DFT results

According to LAK + Boltzmann transport with a constant mean free path, L12 NbZn3 (Pm-3m) (r2SCAN structure) (remark: not checked against measurements) has a transverse orbital magnetoresistance Δρ/ρ (averaged over three axes, with field times mean free path at 100 T nm) of 0.68 %, a transverse orbital magnetoresistance Δρ/ρ (averaged over three axes, with field times mean free path at 1000 T nm) of 23 %, a longitudinal orbital magnetoresistance Δρ/ρ (averaged over three axes, with field times mean free path at 100 T nm) of 0.23 % and a longitudinal orbital magnetoresistance Δρ/ρ (averaged over three axes, with field times mean free path at 1000 T nm) of 5.4 %.
According to r2SCAN+SOC + Boltzmann transport with a constant mean free path, alpha-La3Al11 (r2SCAN structure, axes a < b < c) (remark: not checked against measurements) has a transverse orbital magnetoresistance Δρ/ρ (averaged over three axes, with field times mean free path at 100 T nm) of 6.3 %, a transverse orbital magnetoresistance Δρ/ρ (averaged over three axes, with field times mean free path at 1000 T nm) of 110 %, a longitudinal orbital magnetoresistance Δρ/ρ (averaged over three axes, with field times mean free path at 100 T nm) of 3.3 % and a longitudinal orbital magnetoresistance Δρ/ρ (averaged over three axes, with field times mean free path at 1000 T nm) of 37 %.
At the r2SCAN + Boltzmann transport with a constant mean free path level, Hf2Rh (Fd-3m) (r2SCAN structure) (remark: not checked against measurements) shows a transverse orbital magnetoresistance Δρ/ρ (averaged over three axes, with field times mean free path at 100 T nm) of 2.8 %, a transverse orbital magnetoresistance Δρ/ρ (averaged over three axes, with field times mean free path at 1000 T nm) of 48 %, a longitudinal orbital magnetoresistance Δρ/ρ (averaged over three axes, with field times mean free path at 100 T nm) of 0.62 % and a longitudinal orbital magnetoresistance Δρ/ρ (averaged over three axes, with field times mean free path at 1000 T nm) of 7.5 %.
At the r2SCAN+SOC + Boltzmann transport with a constant mean free path level, C49 zirconium disilicide (r2SCAN structure, axes c < a < b) (remark: not checked against measurements) shows a transverse orbital magnetoresistance Δρ/ρ (averaged over three axes, with field times mean free path at 100 T nm) of 1.7 %, a transverse orbital magnetoresistance Δρ/ρ (averaged over three axes, with field times mean free path at 1000 T nm) of 48 %, a longitudinal orbital magnetoresistance Δρ/ρ (averaged over three axes, with field times mean free path at 100 T nm) of 0.92 % and a longitudinal orbital magnetoresistance Δρ/ρ (averaged over three axes, with field times mean free path at 1000 T nm) of 28 %.
According to HSE06 + Boltzmann transport with a constant mean free path, NP-LaPtSn (r2SCAN structure, axes b < a < c) (remark: not checked against measurements) has a transverse orbital magnetoresistance Δρ/ρ (averaged over three axes, with field times mean free path at 100 T nm) of 2.4 %, a transverse orbital magnetoresistance Δρ/ρ (averaged over three axes, with field times mean free path at 1000 T nm) of 49 %, a longitudinal orbital magnetoresistance Δρ/ρ (averaged over three axes, with field times mean free path at 100 T nm) of 1.2 % and a longitudinal orbital magnetoresistance Δρ/ρ (averaged over three axes, with field times mean free path at 1000 T nm) of 23 %.
According to HSE06 + Boltzmann transport with a constant mean free path, rhombohedral ScRh3Si7 (R-3c) (r2SCAN structure) (remark: not checked against measurements) has a transverse orbital magnetoresistance Δρ/ρ (averaged over three axes, with field times mean free path at 100 T nm) of 1.4 %, a transverse orbital magnetoresistance Δρ/ρ (averaged over three axes, with field times mean free path at 1000 T nm) of 86 %, a longitudinal orbital magnetoresistance Δρ/ρ (averaged over three axes, with field times mean free path at 100 T nm) of 0.49 % and a longitudinal orbital magnetoresistance Δρ/ρ (averaged over three axes, with field times mean free path at 1000 T nm) of 15 %.
At the r2SCAN+SOC + Boltzmann transport with a constant mean free path level, monoclinic Pt5Bi8I3 (C2/m) (r2SCAN structure, axes b < c < a) (remark: not checked against measurements; without dispersion, so weakly bound layers or chains may lie too far apart) shows a transverse orbital magnetoresistance Δρ/ρ (averaged over three axes, with field times mean free path at 100 T nm) of 1.9 %, a transverse orbital magnetoresistance Δρ/ρ (averaged over three axes, with field times mean free path at 1000 T nm) of 81 %, a longitudinal orbital magnetoresistance Δρ/ρ (averaged over three axes, with field times mean free path at 100 T nm) of 0.89 % and a longitudinal orbital magnetoresistance Δρ/ρ (averaged over three axes, with field times mean free path at 1000 T nm) of 25 %.
At the LAK + Boltzmann transport with a constant mean free path level, famatinite Cu3SbS4 (I-42m) (r2SCAN structure) (remark: not checked against measurements; its Fermi surface is small, so slight doping could change this greatly; it has a gap, or nearly one, in some functional, so may be no metal) shows a transverse orbital magnetoresistance Δρ/ρ (averaged over three axes, with field times mean free path at 100 T nm) of 4.4 %, a transverse orbital magnetoresistance Δρ/ρ (averaged over three axes, with field times mean free path at 1000 T nm) of 160 %, a longitudinal orbital magnetoresistance Δρ/ρ (averaged over three axes, with field times mean free path at 100 T nm) of 2.7 % and a longitudinal orbital magnetoresistance Δρ/ρ (averaged over three axes, with field times mean free path at 1000 T nm) of 24 %.
At the HSE06 + Boltzmann transport with a constant mean free path level, CsCl-type LaIn (Pm-3m) (r2SCAN structure) (remark: not checked against measurements; the lattice has imaginary phonons at 295 K in one or more functionals) shows a transverse orbital magnetoresistance Δρ/ρ (averaged over three axes, with field times mean free path at 100 T nm) of 0.48 %, a transverse orbital magnetoresistance Δρ/ρ (averaged over three axes, with field times mean free path at 1000 T nm) of 28 %, a longitudinal orbital magnetoresistance Δρ/ρ (averaged over three axes, with field times mean free path at 100 T nm) of 0.11 % and a longitudinal orbital magnetoresistance Δρ/ρ (averaged over three axes, with field times mean free path at 1000 T nm) of 3.1 %.
According to r2SCAN+SOC + Boltzmann transport with a constant mean free path, tetragonal LaRuSi (P4/nmm) (r2SCAN structure) (remark: not checked against measurements) has a transverse orbital magnetoresistance Δρ/ρ (averaged over three axes, with field times mean free path at 100 T nm) of 0.76 %, a transverse orbital magnetoresistance Δρ/ρ (averaged over three axes, with field times mean free path at 1000 T nm) of 29 %, a longitudinal orbital magnetoresistance Δρ/ρ (averaged over three axes, with field times mean free path at 100 T nm) of 0.38 % and a longitudinal orbital magnetoresistance Δρ/ρ (averaged over three axes, with field times mean free path at 1000 T nm) of 10 %.
According to PBEsol + Boltzmann transport with a constant mean free path, monoclinic ReGe2 (C2/m) (r2SCAN structure, axes b < c < a) (remark: not checked against measurements) has a transverse orbital magnetoresistance Δρ/ρ (averaged over three axes, with field times mean free path at 100 T nm) of 2.7 %, a transverse orbital magnetoresistance Δρ/ρ (averaged over three axes, with field times mean free path at 1000 T nm) of 72 %, a longitudinal orbital magnetoresistance Δρ/ρ (averaged over three axes, with field times mean free path at 100 T nm) of 1.0 % and a longitudinal orbital magnetoresistance Δρ/ρ (averaged over three axes, with field times mean free path at 1000 T nm) of 18 %.
According to LAK + Boltzmann transport with a constant mean free path, Li2RhAl (F-43m) (r2SCAN structure) (remark: not checked against measurements) has a transverse orbital magnetoresistance Δρ/ρ (averaged over three axes, with field times mean free path at 100 T nm) of 0.69 %, a transverse orbital magnetoresistance Δρ/ρ (averaged over three axes, with field times mean free path at 1000 T nm) of 23 %, a longitudinal orbital magnetoresistance Δρ/ρ (averaged over three axes, with field times mean free path at 100 T nm) of 0.22 % and a longitudinal orbital magnetoresistance Δρ/ρ (averaged over three axes, with field times mean free path at 1000 T nm) of 5.2 %.